DFT results

When YTcRu in Cmcm is calculated with r2SCAN, the heat of formation is -0.3 eV atom⁻¹.
When TiSnO4 in Cmmm, No. 65 is calculated with Meep, on r2SCAN with the gap of HSE06, the extinction ratio of the wire-grid polarizer at 248 nm is 14.5 dB and the transmittance of the wire-grid polarizer at 248 nm is 50 %.
We ran r2SCAN+rVV10 on BiSbSe3 in R3m and found that its crystal density is 6.67 g/cm3, its formation energy ΔEcp relative to the most competing phases is 13 meV per atom and its energy of cohesion is 3.02 eV atom⁻¹.
We ran r2SCAN on LiBa4Ge2ON5 in P-1, No. 2 and found that its crystal density is 5.48 g/cm3, its formation energy ΔEcp relative to the most competing phases is 29 meV per atom and its energy of cohesion is 4.39 eV atom⁻¹.
When Be2PN3 in Cc (temperature: 300) is calculated with r2SCAN, the c-axis κ_lat at 300 K from first-principles Boltzmann transport (r²SCAN) is 160.08 W m-1 K-1.
When the (10-12) surface of BaNi9P5 in P63/mmc (no spin) is calculated with r2SCAN, the surface energy σ is 1.4 J/m².
When Pt2TiO6 in Pbcn, No. 60 (temperature: 300) is calculated with Boltzmann equation in r2SCAN+U, the average lattice thermal conductivity at 300 K from the Boltzmann transport equation with r2SCAN+U is 27.55 W m-1 K-1, the r2SCAN+U BTE phonon thermal conductivity κph in the direction of poorest heat conduction at 300 K is 21.39 W m-1 K-1, the κ_lat anisotropy ratio (max/min) at 300 K from BTE calculations using r2SCAN with a Hubbard U correction is 1.54, the mean relative phonon linewidth at 300 K (BTE, r2SCAN+U) is 0.64 % and the coherence fraction κC/κL at 300 K (r2SCAN+U, BTE) is 1.87 %.
When YHf2N2 in R-3m, No. 166 is calculated with r2SCAN, the magnetic moment per atom is 0.0 μ_B/atom.
When CaAlN in P4/nmm, No. 129 is calculated with r2SCAN, the bulk elastic modulus is 88 GPa.
When copper antimony ditelluride in Pnma, No. 62 (temperature: 600, bands: hse06, carriers: holes, doping: 19) is calculated with r2SCAN's bands fitted to HSE06's (with spin-orbit coupling), the band-gap energy of the bands employed, from HSE06 with spin-orbit coupling (SOC) is 0.63 eV.
When L12 Cu3Zn is calculated with r2SCAN, for the best-conducting or the mean polarisation, the lowest plasmon energy for the electric field along the most conductive direction or averaged over directions is 10.53 eV.
We ran r2SCAN on Re2RuOs in P-6m2, No. 187 and found that its 58.4 nm reflectivity calculated with time-dependent DFT is 44.8 %, its 30.4 nm reflectivity calculated with time-dependent DFT is 0.65 %, its attenuation length at a wavelength of 58.4 nm from time-dependent DFT is 3.8 nm and its attenuation length at a wavelength of 30.4 nm from time-dependent DFT is 26.3 nm.
When Nb2MoGe2 in P4/mbm is calculated with linear response in PBEsol, the electron-phonon interaction constant λ is 0.67.
When CaZr2N3 in P-3m1, No. 164 is calculated with r2SCAN, the smallest principal plasma frequency ħω_p is 2.78 eV, the ωp,mid/ωp,max (principal values) is 1, the solar-weighted absorptance of a planar surface is 54 %, the light transmittance τv of a layer of thickness 10 nm under daylight illumination is 84 %, the −ε1/ε2 at 633 nm is 0.00 and the R at 633 nm is 18 %.
When Sr2Fe2O5(110) in Ima2, No. 46 is calculated with r2SCAN, the surface energy σ is 1.1 J/m².
We ran r2SCAN on Dy2Ir2In in P4/mbm, No. 127 (remark: 4f moments left out) and found that its magnetic moment per atom is 0.0 μ_B/atom.
When Rb2YReN4 in Pc is calculated with r2SCAN, the cell volume per atom is 21 A^3/atom.
When orthorhombic SrCuO2 is calculated with r2SCAN+U, the calculated Kane energy EP of the lowest direct interband transition is 0.00 eV, the calculated offset of the absorption edge above Eg is 0.06 eV, the birefringence at a wavelength of 589 nm is 1.247 and the index of refraction at 589 nm is 2.68.
When Mg4VO5 in I4/m, No. 87 is calculated with r2SCAN+U, the MFP above which phonons contribute half of κL at 300 K from the Boltzmann transport equation with r²SCAN+U is 71.1 nm and the Γ_4ph/Γ_total of heat-carrying phonons at 300 K (r2SCAN+U, BTE) is 6.2 %.
We ran r2SCAN on GdMnNiCu3 in Amm2, No. 38 and found that its heat of formation is -0.2 eV atom⁻¹.
When ScInS2 in R-3m is calculated with HSE06, the HSE06 Fermi surface complexity factor for electrons is 3.2, the me* (HSE06, lightest direction) is 0.65 m0, the largest principal electron effective mass (HSE06) is 0.71 m0, the minimum vertical separation between the two lowest conduction bands near the CBM (HSE06) is 0.55 eV, the assured n-type complexity factor calculated with the HSE06 hybrid functional is 3.2 and the assured DOS mass md* for electrons from HSE06 is 1.50 m0.
We ran r2SCAN on Lu2Br5Cl in Pnc2, No. 30 and found that its bulk elastic modulus is 14 GPa.
When Ba3La2Ge2S4 in R-3m, No. 166 is calculated with r2SCAN+rVV10, the crystal density is 5.17 g/cm3, the formation energy ΔEcp relative to the most competing phases is 64 meV per atom, the energy of cohesion is 5.17 eV atom⁻¹ and the density of states at the Fermi level is 0.36 per eV per atom.
We ran r2SCAN on RaSnF6 in R-3, No. 148 and found that its magnetic moment per atom is 0.0 μ_B/atom.